Simulation summary

Si–N bond cleavage in Si(CH3)(NH2)2-NHSiH3 (a cluster model of SiCN) by HF together with H3O⁺ in aqueous solution, microsolvated by 3 additional H2O, c(preassociated etchant) = 1 mol/L, competing associative path, not the lowest path found by ωB97M-V/SMD//B3LYP-D4 (remark: this method missed its lab check; ωB97M-V's Si-N barriers are far below those from measured etch rates) -> free energy of activation ΔG_act (25 °C, max. rise from reactants or any prior minimum) 40.4 kJ/mol